Calculated properties

Compound, Symmetry, Method, Result
TlNiCo3O8, C2/m, r2SCAN+U, electron mass (along b) 0.63 m_e; electron mass (at 3° from a) 0.74 m_e; electron mass (at 3° from the normal to the ab plane) 7.0 m_e
Zr4Cu2In5, P2/m, r2SCAN meta-GGA, permittivity at 633 nm (ε1) 2.5; permittivity at 633 nm (ε2) 24
Rh7SnBi2Te2, C2/m, r2SCAN meta-GGA, interband ε2 (3 eV) 13; interband ε2 (5 eV) 6.3
post-perovskite CaIrO3, -, HSE06 hybrid DFT, mean electron effective mass 4.00 m_e
BaRh2Cu, R-3m, r2SCAN meta-GGA, wavelength (dip in reflectance) 630 nm; reflectance (dip in reflectance) 51 %
lime (CaO), -, r2SCAN meta-GGA, mean Bader basin volume (Ca) 11.6 Å³; mean Bader basin volume (O) 15.9 Å³
Hf3In3Al2, P-62m, r2SCAN meta-GGA, states at Fermi level with spin-orbit coupling 0.34 per eV per atom
WPd6Pt, Amm2, r2SCAN meta-GGA, resistivity times mean free path along worst axis 23.3 ×10⁻¹⁶ Ω m²
FeB4, Immm, r2SCAN meta-GGA, unscreened plasma energy of free electrons 3.40 eV; least unscreened plasma energy over polarisations 2.94 eV; lowest plasmon 9.08 eV; sunlight absorbed by an opaque piece 62 %; daylight through a 10 nm film 42 %; width of hyperbolic range 0.00 eV
La2Ir2Al3, C2/m, r2SCAN meta-GGA, states at the Fermi level 0.50 per eV per atom
Ag3Cd2RuO6, C2/m, r2SCAN meta-GGA, formation energy -0.82 eV/atom
Hf4InGeC2, P-6m2, r2SCAN meta-GGA, mean Bader basin volume (Hf) 13.7 Å³; mean Bader basin volume (In) 27.5 Å³; mean Bader basin volume (Ge) 23.4 Å³; mean Bader basin volume (C) 14.1 Å³
tetragonal perovskite KMnF3, I4/mcm, HSE06 hybrid DFT, calculated band gap 5.20 eV
Y6Al7, R-3m, r2SCAN meta-GGA, formation energy -0.44 eV/atom
TaMoRh6, P-6m2, r2SCAN meta-GGA, volume 14.2 Å³/atom
C18H33N3O5, P1, HSE06 hybrid DFT, calculated least direct gap 6.29 eV; calculated band gap with spin-orbit coupling 6.25 eV